First-principles data

Crystal; Space group; System; Functional; Result
Nb2 Pt1; -; slab model of the (101) surface, ~12 Å thick, outermost Nb replaced by Hf; DFT-PBEsol; "mean distance to the closest neighbouring atom 2.650 Å; thickness d from the bottommost to the topmost atom 10.66 Å; nearest-neighbour separation between a substitutional atom and the host film 2.626 Å"
delafossite ScCuO2; R-3m; (11-20) surface, 8.0 Å film; DFT-HSE06; "mean distance to the closest neighbouring atom 1.882 Å; slab thickness d between the centres of the outermost atoms 6.323 Å; shortest interatomic distance 1.820 Å"